{"compound": "Mg35Se", "space_group": "P3m1", "method": "r²SCAN", "magnetic moment [μB per atom]": 0.00}
{"compound": "La3CSb", "space_group": "Cmmm", "system": "(110) surface", "method": "r²SCAN", "work function [eV]": 2.87}
{"compound": "löllingite-type ruthenium diarsenide", "method": "HSE", "magnetic moment [μB per atom]": 0.00}
{"compound": "(010) Al3RhO6 surface", "space_group": "Pc", "method": "r²SCAN", "surface energy [J/m²]": 3.52}